DFT results

Formula & Space group & Method & Remark & Direction-averaged hole mass m$_h$ (harmonic mean) [m₀] \\
\hline
Pb$_2$TiSiO$_6$ & Fm-3m & GGA-PBE & - & 0.442 \\
GaAlO3 & R-3c & GGA-PBE & - & 0.785 \\
SnGeSiO$_6$ & Cc & r2SCAN meta-GGA & doubtful & 3.587 \\
ScY$_2$AlO$_6$ & R3 & MS2 & doubtful & 1.868 \\